First-principles data

Mg5Zn4O9 (space group P-3m1, trigonal) by DFT-HSE06 => theoretical electronic band gap 4.60 eV
MgRhIr2AlGe (space group Pnma, orthorhombic), (001) surface by DFT-r2SCAN (remark: on (001), O next to Mg, H to Ir) => energy barrier for H2O dissociation from the molecularly adsorbed state (r²SCAN) 0.65 eV, r2SCAN TS energy for H2O dissociation relative to the gas-phase molecule and clean surface -0.12 eV
Zr3Pt4 (space group R-3, rhombohedral), He_i center by DFT-r2SCAN => He-induced change in net cell magnetic moment (one atom added) 0.00 μB
SbO(AsO4) (space group P21/c, monoclinic) by DFT-HSE06 => theoretical Eg (direct) 3.58 eV, theoretical energy gap including spin-orbit interaction 3.58 eV
Chevrel-phase PrMo6S8 by DFT-r2SCAN => ΔEf -1.08 eV atom⁻¹
KTi2Ta4Bi2 (space group I4/mmm) by DFT-r2SCAN => V/N 21.7 Å³/atom
CsKLiCuTe2 (space group P-4m2) by HSEsol => ΔEf -0.94 eV atom⁻¹
Y12Hf11WN24 (space group P-3m1, trigonal) by DFT-r2SCAN => modulus of rigidity 162 GPa, tensile modulus 391 GPa
ScIn5Al6O18 (space group Cm, monoclinic) by DFT-r2SCAN => modulus of rigidity 74 GPa, tensile modulus 194 GPa
Ca2CrTc2O12 (space group P21, monoclinic) by DFT-r2SCAN => ΔEf -2.12 eV atom⁻¹
CaMg2AsP (space group Pnma, orthorhombic) by HSE06 with spin-orbit coupling where it matters, averaged at 300 K, over all directions => direction-averaged hole mass from HSE06 0.81 m₀
TaPd12Tl3 (space group P4/mmm, tetragonal) by DFT-r2SCAN => net magnetic moment μ 0.00 μ_B/atom